1. V2S3 (P-1, triclinic), (010) face, outermost layer VS2, subsurface V2S2: r2SCAN tensile surface stress averaged over directions 0.6 N/m
2. PdTe5 (P2/m, monoclinic), (10-1) face, outermost layer half a plane of Te, subsurface Te and PdTe2: r²SCAN+rVV10 tensile surface stress averaged over directions 0.5 N/m
3. HgIn (R-3m), (10-11) surface, ending in half a plane of In over Hg: r2SCAN tensile surface stress averaged over directions 0.3 N/m
4. Zr8CN2 (C2/m, monoclinic), (100) face, outermost layer Zr, subsurface Zr3N: r2SCAN tensile surface stress averaged over directions 1.7 N/m
5. Zr3ZnIn2 (P4/mmm, tetragonal), (100) face, outermost layer half a plane of ZnIn2, subsurface 3 Zr: r2SCAN tensile surface stress averaged over directions 1.0 N/m
6. Ba5LaS6 (C2/m, monoclinic), (10-1) face, outermost layer S, subsurface Ba5LaS4: r²SCAN+rVV10 tensile surface stress averaged over directions 0.8 N/m
7. LuPd2Si2 (I4/mmm, tetragonal), (001) face, outermost layer half a plane of Lu, subsurface Si: r2SCAN tensile surface stress averaged over directions 0.9 N/m
8. Sc3Hf2Si4 (P41212, tetragonal), (110) face, outermost layer half a plane of Sc, subsurface 2 Si: r2SCAN tensile surface stress averaged over directions 1.5 N/m
9. alpha-Zr, (10-10) face, outermost layer Zr, subsurface Zr: r2SCAN tensile surface stress averaged over directions 1.7 N/m
10. AgCu2SbSe4 (I-42m, tetragonal), (102) face, outermost layer 2 Se, subsurface AgCu2Sb: r2SCAN tensile surface stress averaged over directions 0.6 N/m
11. L10 PdZn, (100) face, outermost layer half a plane of Zn, subsurface Pd: r2SCAN tensile surface stress averaged over directions 1.9 N/m
12. LaPdSb2 (P4/nmm), (100) surface, ending in LaPdSb2 over LaPdSb2: r²SCAN+rVV10 tensile surface stress averaged over directions 0.6 N/m
13. CsI4 (P21/c, monoclinic), (001) face, outermost layer CsI, subsurface I: r²SCAN+rVV10 tensile surface stress averaged over directions 0.1 N/m
14. Mg3ZnSe4 (P-43m, cubic), (100) face, outermost layer half a plane of Mg, subsurface 2 Se: r²SCAN+rVV10 tensile surface stress averaged over directions -0.4 N/m
15. β-WB, (010) face, outermost layer B, subsurface W: r2SCAN tensile surface stress averaged over directions 4.8 N/m
16. Cd2ZnTe3 (Cc, monoclinic), (010) face, outermost layer CdZnTe2, subsurface Te: r²SCAN+rVV10 tensile surface stress averaged over directions 0.3 N/m
17. Pd2Si (P4/nmm, tetragonal), (111) face, outermost layer Si, subsurface Pd: r2SCAN tensile surface stress averaged over directions 1.6 N/m
18. LaS2 (Pnma), (100) surface, ending in S over LaS: r2SCAN tensile surface stress averaged over directions -0.2 N/m
19. GeSb2Se4 (R-3m), (10-110) surface, ending in Se over Sb: r²SCAN+rVV10 tensile surface stress averaged over directions 0.0 N/m
20. PbFCl-type NdSF, (100) face, outermost layer half a plane of NdSF, subsurface NdSF: r2SCAN (remark: 4f levels left out) tensile surface stress averaged over directions 1.1 N/m
21. Sn3Se4 (R-3m), (01-18) surface, ending in half a plane of SnSe2 over Se: r²SCAN+rVV10 tensile surface stress averaged over directions 0.7 N/m
22. Ti2Co2Ir2GaAl (P-4m2, tetragonal), (001) face, outermost layer half a plane of TiGa, subsurface CoIr: r2SCAN tensile surface stress averaged over directions 3.6 N/m
23. Nb5B6 (Cmmm), (021) surface, ending in half a plane of Nb over Nb, Nb and B: r2SCAN tensile surface stress averaged over directions 3.6 N/m
24. YCr4C4 (I4/m, tetragonal), (110) face, outermost layer half a plane of Y, subsurface C: r2SCAN tensile surface stress averaged over directions -0.7 N/m
25. Sr3Al2Bi4 (C2/c), (100) surface, ending in Al over Bi: r²SCAN+rVV10 tensile surface stress averaged over directions 0.5 N/m
26. PbNb3S6 (P63/mcm), (10-10) surface, ending in NbS2 over PbNbS2: r2SCAN tensile surface stress averaged over directions 0.0 N/m
27. ZrTi4N (C2/c), (20-1) surface, ending in half a plane of N over ZrTi4: r2SCAN tensile surface stress averaged over directions 0.9 N/m
28. FePdTeO6 (P42nm), (100) surface, ending in O over 2 O: r2SCAN tensile surface stress averaged over directions 1.5 N/m
29. V3S4 (C2/m), (110) surface, ending in S over V, S, V, S and V: r2SCAN tensile surface stress averaged over directions 0.3 N/m
30. PuB6 (Pm-3m, cubic), (110) face, outermost layer half a plane of PuB2, subsurface 2 B: r2SCAN tensile surface stress averaged over directions 1.6 N/m
31. Zr3Se (P42/n, tetragonal), (001) face, outermost layer Se (out of ZrSe), subsurface Zr (out of ZrSe) and Zr: r2SCAN tensile surface stress averaged over directions 1.8 N/m
32. D019 Co3Pt, (0001) face, outermost layer Co3Pt, subsurface Co3Pt: r2SCAN tensile surface stress averaged over directions 2.6 N/m